First-principles data

mono-Br-terminated Si(100)-(2×1) (one Br bonded to each dimer atom), etch step (*Si)2SiBr2 + H(g) → (*Si)SiHBr2 + *Si• (H• breaking the Si-Si back bond; once the site has reacted with 1 Br2), 1.18 nm^2 surface supercell by r2SCAN+rVV10 (remark: includes the strain of a crowded layer; one ligand starts as a bridge to another atom; other bonds change too) → zero-point correction to the reaction energy (from the separated reactants to the product) 0.19 eV
gas-phase dissociative ionization e⁻ + SbEt2 → SbEt⁺ + C2H5 + 2 e⁻ by r2SCAN-D4//ωB97X-D3(BJ) (remark: not checked against measurements) → thermochemical threshold energy at 0 K 9.86 eV
gaseous WF4, name: tungsten tetrafluoride by B2GP-PLYP-D3(BJ)//ωB97X-D3(BJ) → electronic energy of the triplet relative to the singlet 0.58 eV
amorphous In2O3 (a-In2O3), In atom (bonded to 6 O at 2.06 to 2.52 Å), defect-free, melt-quenched sample 4 by r2SCAN (remark: such values missed their lab check, which had only other elements; a learned potential made the glass) → quadrupole coupling C_Q of ¹¹⁵In -194 MHz, field-gradient asymmetry η 0.77
gas-phase oxidative addition Rh(C2H4)2(acac) + H2O → RhH(C2H4)2(acac)(OH), acac: acetylacetonate by PW6B95-D3(BJ)//ωB97X-D3(BJ) (remark: the same calculation in ωB97M-V missed its lab check on transition metals' reaction enthalpies) → reaction enthalpy at 298 K 111.0 kJ/mol
single Ta atom on freestanding 1T-SnS2 monolayer with two S vacancies at nearest sites on opposite faces by r2SCAN+rVV10 (remark: not checked against measurements; a lower state that displaces an atom of the sheet isn't counted) → barrier to pass through the sheet from its deepest site 1.25 eV
a-InGaZnO4 (low density, 5.53 g/cc), Zn atom (bonded to 4 O and 1 H; to 3 O without the defect; 1.74 Å from the defect) at an O vacancy holding two H (charge +2; as one H on metal and a hydroxyl; the missing O was bonded to 1 Ga and 2 Zn; nearest metals Ga at 2.1 Å, Zn at 2.2 Å, Zn at 2.5 Å, Zn at 3.3 Å and Ga at 3.9 Å) by HSE06 on r2SCAN geometries (remark: such values missed their lab check; a learned potential made the glass) → quadrupole coupling C_Q of ⁶⁷Zn 28.0 MHz
cubic MgO in Fm-3m, no. 225, H–H defect pair (H_i–H_i), charge +1, spin 1/2, about D2h symmetry, nucleus: O with 6 Mg at 2.07 to 2.16 Å, 3.07 Å from the atom with the most spin, mean of 4 alike by r2SCAN on HSE06 geometries (remark: this charge is never the stable one; in a test radical the isotropic part was over 25% off the all-electron value) → isotropic ¹⁷O hyperfine coupling a -13.3 MHz, axial ¹⁷O hyperfine coupling b (A∥ = a + 2b) -2.55 MHz